* (H3O)2SnCl6·8H2O in P21/c: r²SCAN + spin-orbit coupling electronic band gap at the r2SCAN+SOC level 3.73 eV
* hexagonal Dy5 Tl3 in P63/mcm: r2SCAN meta-GGA closest Dy–Tl contact distance 3.14 Å
* tetragonal B2 C1 Ce1 Ir2 in I4/mmm: r2SCAN meta-GGA rigidity modulus 79.4 GPa, Young's modulus (Y) 214 GPa, lateral contraction ratio ν 0.35, volumetric mass density 12.2 g/cc, bulk modulus −V(∂P/∂V) 238 GPa, Ranganathan–Ostoja-Starzewski anisotropy index 1.1
* monoclinic Mn1 Te1 Y3 in P21/m: r²SCAN+rVV10 elastic constant C44 33.8 GPa, elastic constant C55 32.1 GPa, elastic constant C66 41.5 GPa, elastic constant C15 2.4 GPa, elastic constant C25 4.2 GPa, elastic constant C35 -11.4 GPa
* AgHg2GaSe4 in I-42m: HSE06 + spin-orbit coupling conduction-band density-of-states effective mass 0.059 m₀, CB effective density of states at 300 K 3.6e+17 per cm³, hole effective mass 0.82 m₀, minimum hole effective mass over all directions 0.70 m₀, largest eigenvalue of the hole effective mass tensor 0.90 m₀, hole density-of-states effective mass 0.87 m₀
* K3Ho3US8 in R-3m: r²SCAN+rVV10 conduction-band density-of-states effective mass 8.5 m₀, CB effective density of states at 300 K 6.2e+20 per cm³, energy distance to the next-lowest conduction band with the same spin orientation 0.12 eV, hole effective mass 22 m₀, hole density-of-states effective mass 11 m₀, hole effective density of states (Nv) at 300 K 8.7e+20 per cm³
* tetragonal K2 Li2 Se4 Ti1 in I-42m: r²SCAN+rVV10 energy above the hull (EAH) 70 meV atom⁻¹, atomization energy per atom 3.70 eV per atom, volumetric mass density 2.62 g/cc
* rhombohedral Na6 P4 Pb3 S16 in R3m: r2SCAN meta-GGA E_form -0.84 eV per atom
* monoclinic Cl1 Cs1 Pa1 Te2 in P21/m: r²SCAN+rVV10 electron m* (∥ b) 11 m₀
* monoclinic Cs1 Fe1 La1 S3 in P21/m: r²SCAN+rVV10 energy above the hull (EAH) 68 meV atom⁻¹, atomization energy per atom 4.81 eV per atom, volumetric mass density 3.86 g/cc
* tetragonal Al2 Mo1 V5 in P-4m2: r2SCAN meta-GGA d ln M/d ln V 2.05, bulk modulus −V(∂P/∂V) 177 GPa
* orthorhombic Ba1 In5 Rh2 in Immm: r2SCAN meta-GGA Ba 5d PDOS at E_F (states/eV/Ba atom) 0.43, Rh 4d PDOS at E_F (states/eV/Rh atom) 0.58, In 5s PDOS at E_F (states/eV/In atom) 0.045, In 5p PDOS at E_F (states/eV/In atom) 0.39